Simulation summary

At the DFT-HSE06 level, W substituting for Si in zincblende silicon carbide (3C polytype, charge 0, spin 1, about Td symmetry, nucleus: C with 4 Si at 1.88 to 1.89 Å, 4.78 Å from the atom with the most spin, mean of 12 alike) shows an isotropic ¹³C hyperfine coupling a of 2.61 MHz, an axial ¹³C hyperfine coupling b (A∥ = a + 2b) of 0.27 MHz, a net spin on the atom (in its Voronoi cell) of 0.004 electrons, a net s spin on the atom (in its PAW sphere) of 0.001 electrons and a net p spin on the atom (in its PAW sphere) of 0.001 electrons.
At the r²SCAN on HSE06 geometries level, a substitutional Ga impurity in carbon (C) (Fd-3m) (charge 0, spin 1/2, about C3v symmetry, nucleus: C with 4 C at 1.52 to 1.55 Å, 5.29 Å from the atom with the most spin, mean of 3 alike) (remark: in a test radical the isotropic part was over 25% off the all-electron value) shows an isotropic ¹³C hyperfine coupling a of 3.11 MHz and an axial ¹³C hyperfine coupling b (A∥ = a + 2b) of 1.36 MHz.
At the DD-PBE0 on HSE06 geometries level, a complex of C substituting for O and Zr substituting for Si in α-quartz silicon dioxide (charge +1, spin 1/2, about C1 symmetry, nucleus: C with 1 O at 1.35 Å, 1 Si at 1.82 Å and 1 Zr at 2.13 Å, part of the defect and with the most spin) (remark: a lower, rearranged state exists) shows an isotropic ¹³C hyperfine coupling a of 81.4 MHz, an axial ¹³C hyperfine coupling b (A∥ = a + 2b) of 56.1 MHz and a net spin on the atom (in its Voronoi cell) of 0.662 electrons.